Computed values

We ran B2GP-PLYP-D3(BJ)//ωB97X-D3(BJ) on the gas-phase dissociative electron attachment e⁻ + SeMePh → SePh⁻ + CH3 (remark: not checked against measurements) and found that its thermochemical onset at 0 K is 0.24 eV.

We ran B2GP-PLYP-D3(BJ)//ωB97X-D3(BJ) on the gas-phase ion-pair formation e⁻ + Cr(CO)5(SMe2) → Cr(CO)4(SMe2)⁻ + CO⁺ + e⁻ (remark: not checked against measurements; spin-contaminated) and found that its thermochemical onset at 0 K is 14.89 eV.